## clean tungsten (110) surface, reaction AlEt3 → AlEt2* + Et* (AlEt3 = triethylaluminium) at a full inhibitor layer of (dimethylamino)trimethylsilane (bound by SiMe3(NMe2) → SiC5H14N* + ½ H2; 2.0 per nm²), 1.48 nm² cell
r2SCAN+rVV10 results
transition-state Al–C distance (reacting atoms): 2.34 Å
transition-state Al–W distance (reacting atoms): 2.74 Å
transition-state C–W distance (reacting atoms): 2.46 Å